DFT results

crystal & case & method & remark & relative energy of the most stable bound configuration found, referenced to the separated reactants [eV] & ΔE$_{r}$ from the lowest-energy bound state found to the separated products [eV] \\
\hline
(11$\bar{2}$0)-oriented α-AlF$_{3}$ & ligand transfer F* + SiCl2(CH3)2 → Cl* + SiFCl(CH3)2, which hands Cl to a top Al atom (originally bonded to 5 F), cell area 1.39 nm² & r²SCAN+rVV10 & not checked against measurements & -1.55 & 1.35 \\